## the reaction AlClF* → AlCl* + F* on Al/Ni-terminated NiAl(110)
RPBE//rev-vdW-DF2 results
barrier height from the adsorbed reactant to the transition state: 0.72 eV

## the reaction CH3NHC* → CH3NC* + H* on Si-terminated MnP-type RhSi(011) (axes b < a < c)
RPBE//rev-vdW-DF2 results
barrier height from the adsorbed reactant to the transition state: 1.07 eV

## decomposition of surface-bound CH₂CH₂CH₂C to surface-bound CHCH₂CH₂C and hydrogen adatom on Ir(111)
optB88-vdW//rev-vdW-DF2 results
remark: the same calculation in rev-vdW-DF2 missed its lab check
barrier height from the adsorbed reactant to the transition state: 0.61 eV

## Ta(CH₃)₂Cl₂* → Ta(CH₃)Cl₂* + CH₃* on Al-terminated Al₃Ta(110)
r2SCAN+rVV10//rev-vdW-DF2 results
remark: the same calculation in rev-vdW-DF2 missed its lab check
barrier height from the adsorbed reactant to the transition state: 0.66 eV

## CH₃CCH* → CH₃C* + CH* on Al-terminated Al₃Ti(110)
rev-vdW-DF2 results
remark: this method missed its lab check
barrier height from the adsorbed reactant to the transition state: 0.96 eV
E_TS − E(gas-phase reactant): -1.11 eV

## formation of cyclo[C(C)CCHCHCHCH]* and CH* from cyclo[C(CCH)CCHCHCHCH]* on the Ru(101̄5) facet
optB88-vdW//rev-vdW-DF2 results
remark: the same calculation in rev-vdW-DF2 missed its lab check
barrier height from the adsorbed reactant to the transition state: 1.03 eV

## elementary step CH₃NH* → CH₃N* + H* at the N/Ti-terminated (100) surface of TiN
rev-vdW-DF2 results
remark: this method missed its lab check
barrier height from the adsorbed reactant to the transition state: 1.47 eV

## Co(0001)-mediated dissociation SiHN(C(CH₃)(NCH(CH₃)₂))(CH(CH₃)₂)_ad → SiN(C(CH₃)(NCH(CH₃)₂))(CH(CH₃)₂)_ad + H_ad
RPBE//rev-vdW-DF2 results
barrier height from the adsorbed reactant to the transition state: 1.58 eV

## elementary step *SiHN(C(CH₃)(NCH(CH₃)₂))(CH(CH₃)₂) → *SiN(C(CH₃)(NCH(CH₃)₂))(CH(CH₃)₂) + *H on the Ni/Si termination of NiSi(111)
optB88-vdW//rev-vdW-DF2 results
remark: the same calculation in rev-vdW-DF2 missed its lab check; the surface itself rearranges
barrier height from the adsorbed reactant to the transition state: 0.06 eV

## the reaction CH3CH2CH2CH* → CH3CH2CH2C* + H* on Al-terminated θ-CuAl2(001)
optB88-vdW//rev-vdW-DF2 results
remark: the same calculation in rev-vdW-DF2 missed its lab check; the surface itself rearranges
barrier height from the adsorbed reactant to the transition state: 1.35 eV

## reaction Mo(cyclo[C(CHCH3)CHCHCHCH])(EtCp)* → Mo(EtCp)* + cyclo[C(CHCH3)CHCHCHCH]* on Mo(110)
RPBE//rev-vdW-DF2 results
barrier height from the adsorbed reactant to the transition state: 0.49 eV

## surface reaction RhCl(PF₃)₂_ads → Rh(PF₃)₂_ads + Cl_ads on Rh(111) with 3.8 × 10¹⁴ cm⁻² of preadsorbed NH, slab cell with a surface area of 1.57 nm²
r2SCAN+rVV10//rev-vdW-DF2 results
remark: the same calculation in rev-vdW-DF2 missed its lab check on clean surfaces' barriers; it may split as it lands; the slab's lower magnetic state isn't used
barrier height from the adsorbed reactant to the transition state: 0.41 eV

## migration of N(CH₃)₂ from adsorbed Al(N(CH₃)₂)(acac) onto the Al/Co-terminated CoAl(110) surface to leave adsorbed Al(acac), acac: acetylacetonate
RPBE//rev-vdW-DF2 results
barrier height from the adsorbed reactant to the transition state: 0.99 eV

## the reaction OH* → H* + O* on Al-terminated RuAl(100) precovered with 20.5 O per nm², 1.07 nm² cell
optB88-vdW//rev-vdW-DF2 results
remark: the same calculation in rev-vdW-DF2 missed its lab check on clean surfaces' barriers; the surface itself rearranges; the layer rearranges into a higher form than its reference, and a lower one may exist; an adsorbed state may be short-lived; the layer has a lower arrangement that the search missed; the barrier may be too high, as the path starts above the reactants' lowest state; the saddle has no imaginary mode on a rigid slab; may include a further rebuilding of the surface
barrier height from the adsorbed reactant to the transition state: 2.84 eV

## Al(CH₃)Cl(a) → AlCl(a) + CH₃(a) on the copper (111) surface
RPBE//rev-vdW-DF2 results
barrier height from the adsorbed reactant to the transition state: 0.87 eV

## cleavage of bromine from surface-bound MoOBr₂, with MoOBr and Br both staying adsorbed, on Mo₃Si(110) terminated by silicon
RPBE//rev-vdW-DF2 results
remark: the top lies below the separated reactants or products
barrier height from the adsorbed reactant to the transition state: -0.04 eV